DFT results

B2 LuPd, r2SCAN structure | LAK + Boltzmann transport with a constant mean free path (remark: not checked against measurements) | three-axis-averaged transverse orbital Δρ/ρ(0) at Bℓ = 100 T nm (ℓ the mean free path) 0.51 % | three-axis-averaged transverse orbital Δρ/ρ(0) at Bℓ = 1000 T nm (ℓ the mean free path) 15 % | orbital Δρ/ρ (B ∥ I, three-axis average, Bℓ = 100 T nm) 0.39 % | orbital Δρ/ρ (B ∥ I, three-axis average, Bℓ = 1000 T nm) 9.3 %
orthorhombic YVB4 (Pbam, no. 55), r2SCAN structure, axes c < a < b | HSE06 + Boltzmann transport with a constant mean free path (remark: not checked against measurements) | three-axis-averaged transverse orbital Δρ/ρ(0) at Bℓ = 100 T nm (ℓ the mean free path) 4.3 % | three-axis-averaged transverse orbital Δρ/ρ(0) at Bℓ = 1000 T nm (ℓ the mean free path) 130 % | orbital Δρ/ρ (B ∥ I, three-axis average, Bℓ = 100 T nm) 2.2 % | orbital Δρ/ρ (B ∥ I, three-axis average, Bℓ = 1000 T nm) 28 %